Task: estimate the GGA-PBEsol result for an interstitial Fe atom in GaInO₄Zn (space group P2/m, #10) (ordered-cation model, at the energy minimum of the migration pathway) (remark: the supercell may bias an open shell's anisotropy; not checked against measurements).
Answer: lowest principal value of the elastic dipole (positive if it expands the crystal) (charge +3, Fermi level at the valence band top) 9.3 eV, middle principal value of the elastic dipole (positive if it expands the crystal) (charge +3, Fermi level at the valence band top) 16.9 eV and highest principal value of the elastic dipole (positive if it expands the crystal) (charge +3, Fermi level at the valence band top) 40.2 eV

Q: What does HSE06-D3(BJ)//r2SCAN+rVV10 give for the etch step (*O)2SiF2 + H(g) → (*O)SiHF2 + *O• (H• breaking the Si-O back bond, from the Si side; once the site has reacted with 1 HF) on α-cristobalite SiO₂(101) slab with a surface concentration of 4.9 F atoms per nm² (surface unit cell of 1.63 nm²) (remark: not checked against measurements)?
A: The adsorption energy before reaction (negative if bound) is -0.04 eV and the reaction energy (from the separated reactants to the product, at the best site found) is 1.74 eV.

Task: estimate the HSE06 (partly with r2SCAN force constants) + T-matrix and Boltzmann transport result for a Sn dopant on a Hf site in baddeleyite-type HfO₂ (neutral defect, directionally averaged) (remark: the same calculation in r2SCAN missed its lab check; the host's anharmonic force constants fit less well than usual).
Answer: threshold defect concentration (lowering the lattice thermal conductivity at 300 K by 10%) 1.7e+20 cm⁻³